{"formula": "PtNi3Al4", "sg": "I4/mmm", "case": "(100) surface, 8.2 Å film", "xc": "DFT-PBEsol", "N(E) within ~0.2 eV of E_F [states/eV per atom]": 0.454}